Calculated properties

- BaRhAsO6 (P312): r²SCAN min. optical phonon freq. at Γ (imag. as negative) 90.84 cm⁻¹
- LaMoO6Ra2 (No. 225), biaxial ε∥ = -1.5%, (001) plane: PET-MAD-S 1.6 (machine-learned potential) average volume per atom 16.1 Å³ per atom
- Si4Sn (No. 12): HSEsol calculated E_gap 0.67 eV
- AlF4In (No. 15): GGA-PBEsol mean clamped-ion dielectric constant 3.404, directionally averaged long-wavelength refractive index 1.845
- AlFe6GaSi4 (No. 139): PET-MAD-S 1.6 (machine-learned potential) average volume per atom 10.6 Å³ per atom
- BaGa2Pt2 (No. 139): vdW-DF-cx average volume per atom 21.2 Å³ per atom
- Fe2La2RuSi6Y (No. 12): HSE average volume per atom 17.7 Å³ per atom
- V3Ag2 (I4/mmm): GGA-PBEsol density of electronic states g(E) within roughly 0.2 eV on either side of the Fermi level 0.772 states/eV per atom, modulus of rigidity (Hill average) 51.72 GPa, VRH-averaged elastic modulus E 139.6 GPa, second-order elastic constant C11 246.3 GPa, second-order elastic constant C12 110.5 GPa, second-order elastic constant C13 132.0 GPa
- AlBN2 (P-4m2): TM average volume per atom 8.0 Å³ per atom
- Mg3ZnO2S2 (C2): MACE-MPA-0 (machine-learned potential) modulus of rigidity (Hill average) 25.64 GPa, VRH-averaged elastic modulus E 68.90 GPa, highest zone-center phonon frequency of the computed cell 433.4 cm⁻¹, ΔH_mix relative to Zn2OS (I-42d) and Mg2OS (I-42d) -3.336 meV atom⁻¹, Poisson's ratio (Voigt–Reuss–Hill average) 0.344, polycrystalline longitudinal elastic wave velocity vl 6.079 km/s
- ZnCdTe2 (P-4m2), 2 + 2 superlattice: r²SCAN mass per unit volume 5.654 g cm⁻³, mean nearest-neighbor separation 2.725 angstrom, a-axis lattice constant 4.463 angstrom, c 12.77 angstrom, mean separation ⟨d⟩ between cadmium and its 4 closest neighbors 2.819 angstrom, mean separation ⟨d⟩ between zinc and its 4 closest neighbors 2.672 angstrom
- Co3NPt (No. 221), biaxial ε∥ = +2%, (001) plane: LDA density of electronic states g(E) within roughly 0.2 eV on either side of the Fermi level 1.089 states/eV per atom, degree of spin polarisation around EF -71.59 %, maximum site-projected spin moment 1.512 μ_B
- BrClLi2 (No. 115): AFQMC cohesive energy 3.448 eV per atom
- MoTa2W (No. 99): LDA average volume per atom 16.1 Å³ per atom
- MnNb2O6 (No. 12): LDA magnetic moment 0.56 Bohr magnetons per atom
- Li2CdSiSe4 (I-4), -1.6% uniaxial strain along [100]: GGA-PBEsol average volume per atom 23.7 Å³ per atom